## AuCaIn3 (P21/m, No. 11)
DFT (r2SCAN) results
real part of the dielectric constant at a wavelength of 633 nm: -11
imaginary part of the dielectric function at 633 nm: 26

## GaIrMg (I4mm, No. 107)
DFT (r2SCAN) results
real part of the dielectric constant at a wavelength of 633 nm: 14
imaginary part of the dielectric function at 633 nm: 21

## MoNi4 (I4/m)
DFT (r2SCAN) results
real part of the dielectric constant at a wavelength of 633 nm: 4.4
imaginary part of the dielectric function at 633 nm: 52

## In3Pd2Ru (P4/mmm, No. 123)
DFT (r2SCAN) results
real part of the dielectric constant at a wavelength of 633 nm: -5.8
imaginary part of the dielectric function at 633 nm: 12

## Heusler Co2SnTi (Fm-3m, No. 225)
DFT (r2SCAN) results
real part of the dielectric constant at a wavelength of 633 nm: 35
imaginary part of the dielectric function at 633 nm: 21

## Zr6NbRh5 (Immm)
DFT (r2SCAN) results
real part of the dielectric constant at a wavelength of 633 nm: -5.8
imaginary part of the dielectric function at 633 nm: 23

## Ag2Cu3Sr (P6/mmm, No. 191)
DFT (r2SCAN) results
real part of the dielectric constant at a wavelength of 633 nm: -10
imaginary part of the dielectric function at 633 nm: 6.8

## AlCoNi2 (F-43m, No. 216)
DFT (r2SCAN) results
real part of the dielectric constant at a wavelength of 633 nm: -11
imaginary part of the dielectric function at 633 nm: 16

## Ag2Pd6S (Fm-3m, No. 225)
DFT (r2SCAN) results
real part of the dielectric constant at a wavelength of 633 nm: 0.61
imaginary part of the dielectric function at 633 nm: 12

## Fe2GaW (Fm-3m, No. 225)
DFT (r2SCAN) results
real part of the dielectric constant at a wavelength of 633 nm: 6.7
imaginary part of the dielectric function at 633 nm: 24

## FeNi2W (I-4m2, No. 119)
DFT (r2SCAN) results
real part of the dielectric constant at a wavelength of 633 nm: 14
imaginary part of the dielectric function at 633 nm: 30

## AgAsCa (P-62m, No. 189)
DFT (r2SCAN) results
real part of the dielectric constant at a wavelength of 633 nm: 15
imaginary part of the dielectric function at 633 nm: 6.2

## Co3MgTi2 (P4/mmm, No. 123)
DFT (r2SCAN) results
real part of the dielectric constant at a wavelength of 633 nm: 13
imaginary part of the dielectric function at 633 nm: 23

## La2Mg3Pd2 (C2/m, No. 12)
DFT (r2SCAN) results
real part of the dielectric constant at a wavelength of 633 nm: -8.1
imaginary part of the dielectric function at 633 nm: 19

## Mg5Pt6Y (P2/m, No. 10)
DFT (r2SCAN) results
real part of the dielectric constant at a wavelength of 633 nm: -10
imaginary part of the dielectric function at 633 nm: 19

## Ba2O6ReSm (Fm-3m, No. 225)
DFT (r2SCAN) results
real part of the dielectric constant at a wavelength of 633 nm: 2.7
imaginary part of the dielectric function at 633 nm: 0.06

## CuScTiZn (F-43m, No. 216)
DFT (r2SCAN) results
real part of the dielectric constant at a wavelength of 633 nm: -3.7
imaginary part of the dielectric function at 633 nm: 9.1

## PdPtSe2 (P-4m2, No. 115)
DFT (r2SCAN) results
real part of the dielectric constant at a wavelength of 633 nm: 13
imaginary part of the dielectric function at 633 nm: 18

## BaCu3S3 (R-3)
DFT (r2SCAN) results
real part of the dielectric constant at a wavelength of 633 nm: 5.6
imaginary part of the dielectric function at 633 nm: 0.90

## Ni5WZn4 (P4/mmm, No. 123)
DFT (r2SCAN) results
real part of the dielectric constant at a wavelength of 633 nm: -6.9
imaginary part of the dielectric function at 633 nm: 19

## Bi3In7 (Cmmm, No. 65)
r2SCAN+rVV10 results
real part of the dielectric constant at a wavelength of 633 nm: -32
imaginary part of the dielectric function at 633 nm: 20

## Al2Mg3Y2 (Cmmm, No. 65)
DFT (r2SCAN) results
real part of the dielectric constant at a wavelength of 633 nm: -9.9
imaginary part of the dielectric function at 633 nm: 17

## Sc6Rh5 (Immm)
DFT (r2SCAN) results
real part of the dielectric constant at a wavelength of 633 nm: -3.4
imaginary part of the dielectric function at 633 nm: 10

## CrMoNb2 (P4/mmm, No. 123)
DFT (r2SCAN) results
real part of the dielectric constant at a wavelength of 633 nm: 1.9
imaginary part of the dielectric function at 633 nm: 28

## BaGa2Zn2 (I4/mmm, No. 139)
DFT (r2SCAN) results
real part of the dielectric constant at a wavelength of 633 nm: -10
imaginary part of the dielectric function at 633 nm: 13

## In2Ga5Al (P-1)
DFT (r2SCAN) results
real part of the dielectric constant at a wavelength of 633 nm: -37
imaginary part of the dielectric function at 633 nm: 36

## As2CaCu6 (P4/mmm, No. 123)
DFT (r2SCAN) results
real part of the dielectric constant at a wavelength of 633 nm: -4.4
imaginary part of the dielectric function at 633 nm: 13

## BaInIrSn (R3m, No. 160)
DFT (r2SCAN) results
real part of the dielectric constant at a wavelength of 633 nm: -6.7
imaginary part of the dielectric function at 633 nm: 12

## ikunolite (Bi4S3)
r2SCAN+rVV10 results
real part of the dielectric constant at a wavelength of 633 nm: 12
imaginary part of the dielectric function at 633 nm: 11

## RuRh6Pt5 (Immm)
DFT (r2SCAN) results
real part of the dielectric constant at a wavelength of 633 nm: -32
imaginary part of the dielectric function at 633 nm: 29

## La2Ni2Ga3Sn (Cmmm)
DFT (r2SCAN) results
real part of the dielectric constant at a wavelength of 633 nm: -0.95
imaginary part of the dielectric function at 633 nm: 14

## AuRhZr (P63/mmc, No. 194)
DFT (r2SCAN) results
real part of the dielectric constant at a wavelength of 633 nm: 9.6
imaginary part of the dielectric function at 633 nm: 21